DFT results

Task: estimate the TASK result for sodium sulfhydrate [Pmc2₁].
Answer: strong-absorption edge at α = 10 × 10⁴ cm⁻¹ 7.704 eV, optical reflectance for 589 nm light 4.252 %, refractive index at a wavelength of 589 nm 1.520, extinction coefficient k at 589 nm 0.000, refractive index at a wavelength of 193 nm 1.766 and extinction coefficient k at 193 nm 0.014

Task: estimate the r2SCAN0 result for LiAg3Cl4 [I-42m].
Answer: strong-absorption edge at α = 10 × 10⁴ cm⁻¹ 6.347 eV, optical reflectance for 589 nm light 6.984 %, refractive index at a wavelength of 589 nm 1.718, extinction coefficient k at 589 nm 0.000, refractive index at a wavelength of 193 nm 1.940 and extinction coefficient k at 193 nm 0.163

Q: What does HSE06 give for thallium potassium sulfide (TlKS) [Pnma]?
A: The strong-absorption edge at α = 10 × 10⁴ cm⁻¹ is 3.064 eV, the optical reflectance for 589 nm light is 20.29 %, the refractive index at a wavelength of 589 nm is 2.639, the extinction coefficient k at 589 nm is 0.010, the refractive index at a wavelength of 193 nm is 1.019 and the extinction coefficient k at 193 nm is 1.681.

Q: What does HSEsol give for mercury(II) sulfide [Pmn2₁]?
A: The strong-absorption edge at α = 10 × 10⁴ cm⁻¹ is 2.331 eV, the optical reflectance for 589 nm light is 29.30 %, the refractive index at a wavelength of 589 nm is 3.345, the extinction coefficient k at 589 nm is 0.217, the refractive index at a wavelength of 193 nm is 1.735 and the extinction coefficient k at 193 nm is 1.618.
Measurements on HgS (vermilion, P3121) find a refractive index of 2.9 (pigment, visible light).

Q: What does PBEsol give for SrTeV2O8 [C2/m]?
A: The strong-absorption edge at α = 10 × 10⁴ cm⁻¹ is 2.086 eV, the optical reflectance for 589 nm light is 26.53 %, the refractive index at a wavelength of 589 nm is 3.024 and the refractive index at a wavelength of 193 nm is 2.086.

Q: What does PBEsol give for sodium lithium hafnium oxide (Na₂Li₂HfO₄) [P1̄] (remark: doubtful: it relaxed to a cell whose proportions differ from the given one's by over 8%)?
A: The strong-absorption edge at α = 10 × 10⁴ cm⁻¹ is 4.221 eV, the optical reflectance for 589 nm light is 9.845 %, the refractive index at a wavelength of 589 nm is 1.914, the extinction coefficient k at 589 nm is 0.000, the refractive index at a wavelength of 193 nm is 2.287 and the extinction coefficient k at 193 nm is 0.829.

Task: estimate the PBEsol result for B₂CS [I4̄2d].
Answer: strong-absorption edge at α = 10 × 10⁴ cm⁻¹ 3.934 eV, optical reflectance for 589 nm light 25.09 %, refractive index at a wavelength of 589 nm 3.007, extinction coefficient k at 589 nm 0.002, refractive index at a wavelength of 193 nm 3.984 and extinction coefficient k at 193 nm 2.258

Q: What does N12 give for Zn4S3Te [Cm]?
A: The strong-absorption edge at α = 10 × 10⁴ cm⁻¹ is 3.232 eV, the optical reflectance for 589 nm light is 22.22 %, the refractive index at a wavelength of 589 nm is 2.783, the extinction coefficient k at 589 nm is 0.042, the refractive index at a wavelength of 193 nm is 1.981 and the extinction coefficient k at 193 nm is 2.445.

Q: What does B3LYP give for ordered Sn₀.₁₂₅Ge₀.₂₅Si₀.₆₂₅ [I4̄2m]?
A: The strong-absorption edge at α = 10 × 10⁴ cm⁻¹ is 3.155 eV, the optical reflectance for 589 nm light is 32.36 %, the refractive index at a wavelength of 589 nm is 3.638, the extinction coefficient k at 589 nm is 0.032, the refractive index at a wavelength of 193 nm is 1.438 and the extinction coefficient k at 193 nm is 3.423.

Q: What does PBEsol give for ordered Mg₀.₈Zn₀.₂S₀.₂Se₀.₈ [P1]?
A: The strong-absorption edge at α = 10 × 10⁴ cm⁻¹ is 3.711 eV, the optical reflectance for 589 nm light is 18.96 %, the refractive index at a wavelength of 589 nm is 2.542, the extinction coefficient k at 589 nm is 0.000, the refractive index at a wavelength of 193 nm is 2.219 and the extinction coefficient k at 193 nm is 1.538.

Q: What does mTASK give for neutral As on the Al site (site 1 of 3) in gallium aluminum arsenide (GaAl₅As₆) [P4̄m2] (48-atom cell)?
A: The strong-absorption edge at α = 10 × 10⁴ cm⁻¹ is 3.455 eV, the optical reflectance for 589 nm light is 22.26 %, the refractive index at a wavelength of 589 nm is 2.780, the extinction coefficient k at 589 nm is 0.124, the refractive index at a wavelength of 193 nm is 2.186 and the extinction coefficient k at 193 nm is 2.923.

Q: What does r2SCANh give for intermetallic ZrAuIn [F4̄3m]?
A: The strong-absorption edge at α = 10 × 10⁴ cm⁻¹ is 1.427 eV, the optical reflectance for 589 nm light is 51.22 %, the refractive index at a wavelength of 589 nm is 5.317, the extinction coefficient k at 589 nm is 1.923, the refractive index at a wavelength of 193 nm is 1.729 and the extinction coefficient k at 193 nm is 2.341.